Calculated properties

formula, system, functional, remark, result
"wz-CoO(0001) with 5.7 bridging OH nm⁻², as a model of the native oxide on cobalt", "HfCl4 adsorbed on a full inhibitor layer of 3-hexyne (bound by hexyne + H* → C6H11*; 2.8 per nm²), 1.40 nm² surface unit cell", transition-state theory on optB88-vdW//r2SCAN+rVV10, not checked against measurements; this method nearly closes the oxide's gap; with estimated vibrations, log10 of the rate constant of molecular desorption in s⁻¹ (150 °C) 12.0; log10 of the rate constant of molecular desorption in s⁻¹ (250 °C) 12.9
clean Co(0001) surface, "reaction Ru(tmm)(CO)3 → Ru(tmm)(CO)2* + CO* (Ru(tmm)(CO)3 = tricarbonyl(trimethylenemethane)ruthenium) at a full inhibitor layer of 3-hexyne (bound by hexyne → C6H9* + ½ H2; 3.4 per nm²), A = 1.47 nm², P = 10 Pa", transition-state theory on rev-vdW-DF2//r2SCAN+rVV10, "not checked against measurements; from a constrained structure, not a true saddle; the top is only an upper limit; the top may be a constrained point on the way into the layer; with estimated vibrations", log10 of the rate constant of the reaction from the adsorbed state in s⁻¹ (250 °C) -10.6
amorphous SiO₂ surface bearing 4.1 OH groups per nm², "reaction [C4H12NSi]* + RuCpEt(CO)2 → [C4H12NSi]Ru(C5H5)Et(CO)* + CO (RuCpEt(CO)2 = dicarbonyl(cyclopentadienyl)(ethyl)ruthenium) at a full inhibitor layer of bis(dimethylamino)dimethylsilane (bound by SiMe2(NMe2)2 + H* → SiC4H12N* + C2H7N; 2.1 per nm²), A = 1.45 nm², P = 10 Pa", transition-state theory on r2SCAN+rVV10, "not checked against measurements; from a constrained structure, not a true saddle; one patch of a glass that a learned potential made; the slab has a lower form; with estimated vibrations", "log10 of the net rate per site in s⁻¹, ignoring competing reactions (150 °C) -22.9; log10 of the net rate per site in s⁻¹, ignoring competing reactions (250 °C) -18.7; log10 of the net rate per site in s⁻¹, ignoring competing reactions (350 °C) -15.9"
amorphous Al₂O₃ surface bearing 7.2 OH groups per nm², "reaction C5H7O2* + H2O → Hacac + OH* at a full inhibitor layer of acetylacetone (enol) (bound by Hacac + OH* → C5H7O2* + H2O; 3.6 per nm²), A = 1.11 nm², P = 10 Pa", transition-state theory on rev-vdW-DF2//r2SCAN+rVV10, r2SCAN+rVV10 missed its lab check on layers' densities and losses; one patch of a glass that a learned potential made; the loss may only thin the layer; the slab has a lower form; the top comes before the co-reactant splits, "log10 of the net rate per site in s⁻¹, ignoring competing reactions (150 °C) -5.5; log10 of the net rate per site in s⁻¹, ignoring competing reactions (250 °C) -4.1; log10 of the net rate per site in s⁻¹, ignoring competing reactions (350 °C) -3.2; log10 of the net rate per site in s⁻¹, ignoring competing reactions (450 °C) -2.5"